When an O vacancy in amorphous Ga-Zn oxide (Ga:Zn = 5:1) (Fermi level at the conduction band minimum, against ½O2) is calculated with hybrid DFT (HSE06) (remark: a learned potential made the glass; not checked against measurements), the standard deviation over samples of the formation energy at the most stable site (charge +2) is 0.21 eV.
We ran r²SCAN+rVV10 on the reaction Ta(NMe2)5 → Ta(NMe2)4* + NMe2* (dissociative adsorption) on bare Ge(100), with buckled dimers (p(2×2)) (1.28 nm² surface cell) and found that its zero-point correction to the activation barrier (from the adsorbed state) is -0.03 eV, its zero-point correction to the transition-state energy (relative to the separated reactants) is -0.03 eV, its zero-point correction to the adsorption energy before reaction is 0.00 eV and its zero-point correction to the reaction energy (from the separated reactants to the product) is 0.02 eV.
We ran DFT (PBEsol) on the band of the Hf-Cl stretch of Cl bonded to Hf (mixed with the Hf-O stretch of O bonded to Hf and three Zr; one mode per cell) at the reacting site after the step O-H* + O-HfCl3* → (O)2HfCl2* + HCl (earlier: HfCl4 binds at O-H and loses Cl as HCl) on hydroxylated monoclinic ZrO2(-111), with 4.5 bridging OH per nm² (1.3 nm² cell) (remark: not checked against measurements; the product may have lower forms; less sure, as it couples to atoms that were held; rough, from few k-points) and found that its infrared intensity (per cell, summed over both in-plane directions) is 6.0 km/mol.
When C-doped GaAlAs2 (P-4m2, 1.4×10²¹ cm⁻³, 6.25% of As sites substituted) (ordered alloy phase, periodic dopants in the neutral charge state, undoped r2SCAN lattice vectors, spin-orbit effects omitted) is calculated with LAK on r²SCAN geometries (remark: not checked against measurements), the Fermi level below the valence band edge (undoped host with as many holes in jellium) is 0.284 eV.
We ran r²SCAN+rVV10 on the reaction CoH* + Cl* → CoHCl(g) at the added Co atom (originally bonded to 4 Cl) on CoCl2(10-14) + 1 CoCl2 unit (1.49 nm² surface cell) (remark: not checked against measurements; a structure isn't fully relaxed) and found that its desorption energy of the etch product is 1.95 eV.
We ran hybrid DFT (HSE06) on the Cu–S complex (Cu_i–S_O) in baddeleyite-type HfO2 (charge +2, spin 1/2, on the O site with 3 Hf at a mean 2.08 Å, about C1 symmetry, nucleus: S with 1 Cu at 2.25 Å and 3 Hf at 2.40 to 2.49 Å, part of the defect, 2.25 Å from the atom with the most spin) and found that its quadrupole coupling eQVzz/h of ³³S is -17.3 MHz, its field-gradient asymmetry η is 0.36, its net spin on the atom (in its Voronoi cell) is 0.134 electrons, its net s spin on the atom (in its PAW sphere) is 0.004 electrons, its net p spin on the atom (in its PAW sphere) is 0.093 electrons and its net d spin on the atom (in its PAW sphere) is -0.002 electrons.
We ran r²SCAN + T-matrix and Boltzmann transport on Si at an interstitial site (Si_i) in cubic BAs (charge state 0, defect concentration 1×10²⁰ cm⁻³, T = 300 K, within the RTA) (remark: this method missed its lab check; its structure depends on the supercell's size) and found that its phonon frequency (below which 50% of the heat is carried) is 3.9 THz and its phonon mean free path (below which 50% of the heat is carried) is 110 nm.
We ran rev-vdW-DF2 on HCOOH adsorbed on Rh(111) precovered with 1.3 acac per nm² (1.57 nm² cell, acac: acetylacetonate) and found that its net Bader charge on the adsorbate is -0.03 e, its work function change on adsorption is -0.13 eV and its highest harmonic wavenumber of the adsorbate is 2925 cm-1.
We ran DD-RSH-CAM on an Ag dopant on a Si site (Ag_Si) in Hf1 O4 Si1 (space group I41/amd) and found that its zero phonon line (electron capture at charge -1) is 5.21 eV, its relaxation energy (electron capture at charge -1) is 1.00 eV, its mean phonon energy (electron capture at charge -1) is 89 meV, its lower bound on the Huang Rhys factor (electron capture at charge -1) is 11.2, its classical barrier to nonradiative capture (electron capture at charge -1) is 4.45 eV and its emission peak if radiative (electron capture at charge -1) is 4.21 eV.
We ran LAK on r²SCAN geometries on an In atom (bonded to 5 O; to 6 O without the defect; 3.52 Å from the defect) at an O vacancy holding one H (charge -1; as H on metal; the missing O was bonded to 3 In; nearest metals In at 1.9 Å, In at 2.0 Å, In at 3.4 Å, In at 3.5 Å and Zn at 3.5 Å) in amorphous In-Zn-O with In:Zn = 5:1 (remark: such values missed their lab check, which had only other elements; a learned potential made the glass; it may ionize in a larger cell; metals trap two of the electrons, and in HSE06 such forms are almost never as stable as charge +1) and found that its quadrupole coupling C_Q of ¹¹⁵In is -266 MHz.
We ran RPBE//rev-vdW-DF2 on the reaction H2* + I* → HI* + H* on Al/Cu-terminated η2-CuAl(001) (axes b < c < a) and found that its activation barrier from the separately adsorbed reactants is 1.47 eV.
We ran TASK on r²SCAN geometries on AlSb (F-43m) with C on 6.25% of the Al sites (1.1×10²¹ cm⁻³) (periodic array of neutral dopants, at the undoped r2SCAN+rVV10 lattice, no spin-orbit coupling) (remark: not checked against measurements) and found that its energy of the conduction valley at L relative to the band edge (undoped host) is 0.373 eV, its change on doping in the energy of the conduction valley at L relative to the band edge is 0.041 eV, its energy of the conduction valley at Γ relative to the band edge (undoped host) is 0.956 eV and its change on doping in the energy of the conduction valley at Γ relative to the band edge is 0.144 eV.
We ran ωB97M-V/C-PCM//B3LYP-D4 on the aqueous cleavage of the Si-Si bond of SiH(OH)2-SiH3 (a cluster model of silicon) by HF2⁻ with NH4⁺ (3 further explicit waters, etchant at 1 mol/L, its parts already together, associative path) (remark: this method missed its lab check; the change with temperature is unreliable) and found that its log10 of the Eyring rate per bond in s⁻¹ (80 °C, 1 mol/L of preassociated etchant) is 2.9.
When an O-vacancy defect close to the Al2O3 (amorphous)/SnO(001) heterointerface (distance to interface 2 = 6.1 Å, in a-Al2O3, Al coordination number 3) is calculated with TASK (remark: one site in one model; not converged with the cell's size; a lower structure may be missing; the same calculation in HSE06 missed its lab check), the effective correlation energy U (charge +1) is -1.42 eV.
We ran DFT (r2SCAN) on In on Ga's site next to a vacancy of Ga in wurtzite GaN (space group P63mc) (net spin 2 μB at charge -1 and 1 μB at charge -2, in a metastable form at charge -2) and found that its mass-weighted displacement ΔQ between the charge states (-1/-2) is 1.38 amu^½ Å and its largest displacement of an atom between the charge states (-1/-2) is 0.08 Å.
We ran r²SCAN-D4/SMD//B3LYP-D4 on Si-O bond breaking by H3PO4(aq) in SiO2 modeled as a SiF3-OSiH3 cluster (2 extra explicit H2O, [etchant] = 1 M, associative pathway) (remark: this method missed its lab check; the change with temperature is unreliable) and found that its log10 of the Eyring rate per bond in s⁻¹ (80 °C, 1 mol/L of etchant) is 4.5 and its log10 of the Eyring rate per bond in s⁻¹ (160 °C, 1 mol/L of etchant) is 4.3.
We ran G0W0@ωB97X-D3(BJ)//ωB97X-D3(BJ) on gaseous AlMe2(nPr) (name: dimethyl(propyl)aluminium) and found that its binding energy of occupied level 1 (counted from the highest, with levels of like energy grouped) is 9.5 eV.
We ran hybrid DFT (HSE06) on a C dangling bond (backed by three Si) with added SH near the interface of Al2O3 on 4H-SiC(0001) (depth 1.1 Å in the 4H-SiC, Al2O3 on C-face (000-1), interface 2) (remark: one site in one model; the passivant also bonds to other atoms; its depth differs with its charge) and found that its net spin moment (charge state 0) is 0.00 μB.
When the reaction O-Ta(NMe2)2(OH)2* + H2O → O-Ta(NMe2)(OH)3* + HNMe2 (co-reactant's ligand exchange; following O-H* + Ta(NMe2)5 → O-Ta(NMe2)4* + HNMe2 and then O-Ta(NMe2)4* + H2O → O-Ta(NMe2)3(OH)* + HNMe2 and then O-Ta(NMe2)3(OH)* + H2O → O-Ta(NMe2)2(OH)2* + HNMe2; the grafted Ta is bonded to one O and one OH of the surface) on α-cristobalite SiO2(101) with 4.9 single silanols per nm² (1.63 nm² cell) is calculated with RPBE//r²SCAN+rVV10 (remark: not checked against measurements), the adsorption energy before reaction (negative if bound) is -0.25 eV, the reaction energy (from the separated reactants to the separated products) is -0.38 eV, the reaction energy (from the separated reactants to the separated products, at the best site found) is -0.74 eV, the reaction energy (from the separated reactants to the adsorbed products, before desorption) is -0.98 eV and the desorption energy of the gaseous product is 0.60 eV.
When a short-circuited metal-ferroelectric-metal capacitor with (001)-oriented Pca21 Hf0.5Zr0.5O2 and RuAl(110) electrodes (8 cation monolayers, ordered alloy, CsCl-type RuAl adapted to the film's in-plane lattice, sharp single-domain model, polarization taken relative to cubic fluorite, top interface with 1/2 additional H per outermost cation, polarization pointing from the top interface toward the bottom) is calculated with PBEsol with a finer k-mesh on r²SCAN+rVV10 geometries (remark: the same calculation in HSE06 missed its lab check), the electron barrier (interface that the polarization points away from) is 1.27 eV, the electron barrier (interface that the polarization points toward) is 1.47 eV, the hole barrier (interface that the polarization points away from) is 2.78 eV and the hole barrier (interface that the polarization points toward) is 2.58 eV.
When a Zn atom (bonded to 4 O; 2.74 Å from the defect) at interstitial H (charge -1; as a hydroxyl; nearest metals Zn at 2.3 Å, Zn at 2.4 Å, In at 2.5 Å, Zn at 2.7 Å and Ga at 2.8 Å) in amorphous indium gallium zinc oxide with an atomic ratio of In:Ga:Zn = 5:1:3 is calculated with HSE06 on r²SCAN geometries (remark: such values missed their lab check; a learned potential made the glass; the structure isn't a minimum in HSE06; it may ionize in a larger cell; metals trap two of the electrons, and in HSE06 such forms are almost never as stable as charge +1; includes a lasting rearrangement of the glass), the quadrupole coupling C_Q of ⁶⁷Zn is -22.9 MHz.
When the aqueous cleavage of the Si-O bond of Si(CH3)2-O in the ring Si(CH3)2O(SiH2O) (a cluster model of a low-k organosilicate) by water (helped by H3PO4) (3 further explicit waters, etchant at 1 mol/L, associative path) is calculated with PBE0-D3(BJ)/SMD//B3LYP-D4 (remark: this method missed its lab check; a structure keeps a stray imaginary mode), the Gibbs energy of the product complex relative to the separated reactants (25 °C) is -81.6 kJ/mol.
We ran r²SCAN on r²SCAN+rVV10 geometries on the reaction Si-O + NH3 → Si-NH2 + H-O of one molecule with one Si-O bond in amorphous CaMgSi2O6 network (attack at Si with 4 O nearest neighbors, breaking a typical 1.68 Å bond to O, which has 2 Si and 1 Ca neighbors and bond angles of 89° and 124° with that bond) (remark: barely checked against measurements; a learned potential made the glass; other bonds change too; probably about 0.2 eV too low, to judge by coupled cluster on molecules; the search is unsure in glasses with a metal; the highest of 2 saddles; includes a lasting rearrangement of the glass) and found that its transition-state energy (relative to the free gas and the empty glass) is 2.31 eV.
When Na on Mg's site in MgZnSe2 (space group P-4m2) (an ordered alloy) is calculated with r²SCAN+rVV10 with HSE06 band edges + a polaron self-interaction correction (remark: such peaks were too low in GaN; this method missed its lab check on levels), the emission peak if radiative (electron capture at charge 0) is 1.81 eV.